First-principles data

With vdW-DF-cx, we obtain for Cu2WSe4 [I-42m] a density of 6.46 g/cm³ and an energy above competing phases of 49 meV/atom.
Calculations on Ni1 O4 Pd1 [P2_1/c, monoclinic] with r2SCAN+rVV10 yield a density of 6.45 g/cm³ and a cohesive energy of 4.14 eV/atom.
With r²SCAN, we obtain for Dy2 Pd2 Tl1 Tm3 [I-42m, tetragonal] a density of 10.38 g/cm³, an energy above competing phases of 19 meV/atom and a states at Fermi level of 0.91 per eV per atom.
Calculations on Ir2 W1 [Immm, orthorhombic] with r²SCAN yield a density of 21.43 g/cm³, a cohesive energy of 7.64 eV/atom and a states at Fermi level of 0.704 per eV per atom.
Calculations on O4 Pb1 Pd1 [P2/c, monoclinic] with r2SCAN+rVV10 yield a density of 8.50 g/cm³, an energy above competing phases of 65 meV/atom and a cohesive energy of 3.86 eV/atom.
Calculations on BaNiPoO6 [P312] with r2SCAN+rVV10 yield a density of 6.19 g/cm³ and a cohesive energy of 4.40 eV/atom.
Calculations on RbOH [Pnma] with r²SCAN yield a density of 3.61 g/cm³, an energy above competing phases of -194 meV/atom and a cohesive energy of 3.38 eV/atom. When RbOH (P21/m) is measured, the density is 3.2 g/cm³ (298 K).
With r²SCAN, we obtain for ScCu2TlP2 [P-3m1] a density of 6.56 g/cm³, a cohesive energy of 4.05 eV/atom and a states at Fermi level of 0.181 per eV per atom.
With r²SCAN, we obtain for LuNi4Sn [F-43m] a density of 10.54 g/cm³, an energy above competing phases of 11 meV/atom, a cohesive energy of 4.70 eV/atom and a states at Fermi level of 0.71 per eV per atom.
Calculations on 1T-Nb2CS2 [P-3m1, trigonal] with r2SCAN+rVV10 yield a density of 5.41 g/cm³, a cohesive energy of 6.53 eV/atom and a states at Fermi level of 0.29 per eV per atom.
With r2SCAN+rVV10, we obtain for strontium nitride iodide (Sr2NI) [R-3m, rhombohedral] a density of 4.94 g/cm³, an energy above competing phases of -82 meV/atom and a cohesive energy of 3.88 eV/atom.
Calculations on iron disilicide (FeSi2) [Fm-3m, cubic] with r²SCAN yield a density of 4.80 g/cm³, an energy above competing phases of 205 meV/atom, a cohesive energy of 4.75 eV/atom and a states at Fermi level of 0.76 per eV per atom. Experimentally, FeSi2 (Cmce) has a density of 4.74 g/cm³.
With r2SCAN+U, we obtain for NaVTeO6 [Ima2] a density of 3.79 g/cm³ and an energy above competing phases of 1 meV/atom.
Calculations on As2 Ba1 Si1 [I-4m2, tetragonal] with r²SCAN yield a density of 5.12 g/cm³, an energy above competing phases of 185 meV/atom and a cohesive energy of 3.74 eV/atom.
Calculations on Sc3 Si5 [P-62m, hexagonal] with r²SCAN yield a density of 3.42 g/cm³, an energy above competing phases of 26 meV/atom, a cohesive energy of 5.05 eV/atom and a states at Fermi level of 0.40 per eV per atom.
With r²SCAN, we obtain for chalcopyrite BeSiN2 [I-42d] a density of 3.25 g/cm³, an energy above competing phases of -141 meV/atom and a cohesive energy of 5.91 eV/atom. Experiment gives BeSiN2 (wurtzite, P63mc) a density of 3.24 g/cm³ (X-ray density).